the reaction Ti(N(CH3)2)2Cl2* → Ti(N(CH3)2)2Cl* + Cl* on Al-terminated Al3Ti(110) precovered with 2.9 CH3CH(CH2)CH3 per nm² (surface cell area 1.4 nm²) was studied in rev-vdW-DF2 (remark: the barrier may be too high, as the path starts above the reactants' lowest state; the layer rearranges into a higher form than its reference, and a lower one may exist; the search may have missed a lower arrangement of the layer), where its Ti–Cl distance in the transition state, breaking bond equals 3.02 angstrom, its magnitude of the imaginary vibrational wavenumber at the saddle point, slab kept rigid equals 80 1/cm and its ΔZPE‡ (forward) equals -0.08 eV.
Within rev-vdW-DF2, the reaction TiCpCl3* → TiCpCl2* + Cl* on Si-terminated C54-TiSi2(111) precovered with 7.3 CH3 per nm² (surface cell area 1.36 nm²) (remark: the barrier may be too high, as the path starts above the reactants' lowest state; the surface itself rearranges; counts from the reactant's rearranged layer; the top may be too high, as its layer is in a higher form than the reactant's; may include a further rebuilding of the surface) is found to have a Ti–Cl distance in the transition state, breaking bond of 3.35 angstrom, a magnitude of the imaginary vibrational wavenumber at the saddle point, slab kept rigid of 50 1/cm, a net Bader charge on the adsorbate in the activated complex of -0.70 e and a ΔZPE‡ (forward) of -0.02 eV.